With GGA-PBEsol, we obtain for the (010) surface of TiRuSi in #62 (5.9 Å film) a surface energy of 2.68 J/m².